ωB97M-V/SMD//B3LYP-D4 run on aqueous GeH(GeH3)(SiH3)-SiH3 + F⁻ reaction (Ge–Si cleavage, SiGe cluster model), with 3 extra explicit water molecules and 1 M etchant, via a direct route with no adduct, other than the lowest route identified (remark: this method missed its lab check; rough, as a constrained structure stands in for a saddle; ωB97M-V's barriers for Ge and SiGe are far above those from measured etch rates) finished: maximum Gibbs energy rise from the reactants or any minimum to a later transition state at 25 °C = 181.3 kJ mol⁻¹
PBE0-D3(BJ)/SMD//B3LYP-D4 run on oxidative attack of H2O2 on the Si–Si bond of Si(SiH3)2(OH)–SiH3 (a cluster representing silicon) in water, 3 extra explicit H2O, [etchant] = 1 M, multistep oxidation pathway (remark: this method missed its lab check) finished: maximum Gibbs energy rise from the reactants or any minimum to a later transition state at 25 °C = 89.8 kJ mol⁻¹, per-bond log10 TST rate (rate in s⁻¹) for 1 M etchant at T = 25 °C = -2.9
PBE0-D3(BJ)/SMD//B3LYP-D4 run on scission of the phosphorus–fluorine bond of the anion [PH(O)2-F]⁻ by aqueous OH⁻, 3 additional explicit water molecules, 1 M etchant, direct pathway without adduct formation (remark: this method missed its lab check; continuum solvation is poor at so high a charge) finished: maximum Gibbs energy rise from the reactants or any minimum to a later transition state at 25 °C = 85.5 kJ mol⁻¹, per-bond log10 TST rate (rate in s⁻¹) for 1 M etchant at T = 25 °C = -2.2
PBE0-D3(BJ)/SMD//B3LYP-D4 run on Si–O bond cleavage in the silicon oxynitride cluster model Si(NHSiH3)(OSiH3)(OH)-OSiH3 by H3PO4 in aqueous solution, 3 extra explicit H2O, [etchant] = 1 M, associative pathway (remark: this method missed its lab check) finished: maximum Gibbs energy rise from the reactants or any minimum to a later transition state at 25 °C = 64.4 kJ mol⁻¹, per-bond log10 TST rate (rate in s⁻¹) for 1 M etchant at T = 25 °C = 1.5